TiPd3Au2 (Cmmm) by HSE12 → theoretical energy band gap 0.0 eV
C11b Cr2Al, +1.6% equibiaxial strain in (110), other strain components zero by TM → theoretical energy band gap 0.0 eV
BaNa2HfSe3S (Cm, No. 8) by DD-RSH-CAM → theoretical energy band gap 3.6 eV
Ca3BSbO3 (P63/mmc, No. 194) by HSE06 → theoretical energy band gap 2.9 eV
PtRh3 (P4/mmm, No. 123) by TPSS → theoretical energy band gap 0.0 eV
NaLiSc2Te4 (I-4, No. 82) by r2SCAN+D3(BJ) → theoretical energy band gap 2.2 eV
Rh2In3 (P-3m1) by HSE03 → theoretical energy band gap 0.0 eV
La3LuO6 (P3m1, No. 156) by r2SCAN+D3(BJ) → theoretical energy band gap 4.2 eV
LiPd2Si (Fm-3m, No. 225) by HISS → theoretical energy band gap 0.0 eV
Ti2As (P-62m, No. 189) by rev-vdW-DF2 → theoretical energy band gap 0.0 eV
Ca2VO3 (Immm, No. 71), ε_[010] = -1.6%, uniaxial by r2SCAN+D3(BJ) → theoretical energy band gap 2.2 eV
Cd5SSe3Te (R3m, No. 160), ε_[11-20] = -2.4%, uniaxial by PBE0+SOC → theoretical energy band gap 1.1 eV